According to r²SCAN, monoclinic AuCu₃Sn₄ (space group C2/m, No. 12) (remark: doubtful: it includes the strain energy of another functional's geometry) has an E_f of 0.0 eV atom⁻¹.
According to MACE-MPA-0 (machine-learned potential), a sheet of TiZrPTe2 (space group R3m) (1 layer) (remark: doubtful: it includes the strain energy of another functional's geometry) has an E_f of -1.0 eV atom⁻¹.
According to r²SCAN, trigonal Ba₂SrSn₃O₉ (space group P3̄m1, No. 164) (remark: doubtful: it includes the strain energy of another functional's geometry) has an E_f of -2.5 eV atom⁻¹.
According to r2SCAN+D3(BJ)-ATM, trigonal MgZn₂Si₃N₆ (space group P31m, No. 157) has an E_f of -0.8 eV atom⁻¹.
According to GGA-PBEsol, MoFeGa (space group I4mm) (remark: doubtful) has an E_f of -0.1 eV atom⁻¹.
According to GGA-PBEsol, tetragonal KNaGa₂Te₄ (space group I422, No. 97) has an E_f of -0.6 eV atom⁻¹.
According to GGA-PBEsol, LiFe6Si3Ge (space group R3m) has an E_f of -0.4 eV atom⁻¹.
According to GGA-PBE, Ti2AlC MAX phase (space group P63/mmc) has an E_f of -0.8 eV atom⁻¹.
At the PET-OMat-S (machine-learned potential) level, Ta3Cr2NbC6 (space group Pmm2) shows an E_f of -0.3 eV atom⁻¹.
When SiO2 (α) is measured, the formation enthalpy is -910.7 kJ/mol, or -3.146 eV/atom (single crystal, 298.15 K, calorimetry). According to GGA-PBEsol, keatite (SiO2) (space group P43212) has an E_f of -2.8 eV atom⁻¹.
At the GGA-PBE level, a sheet of Ge₄TeS₃ shows an E_f of -0.2 eV atom⁻¹.
At the MS2 level, cubic CsRbSnCl₆ (space group F4̄3m, No. 216) (remark: doubtful: it includes the strain energy of another functional's geometry) shows an E_f of -1.7 eV atom⁻¹.